ordered Ga0.2Al0.8As (space group Cc) / r2SCAN+rVV10 / net spin moment: 0.0 μB per atom
SiHCl3 (space group Pnma) / r2SCAN+rVV10 / net spin moment: 0.0 μB per atom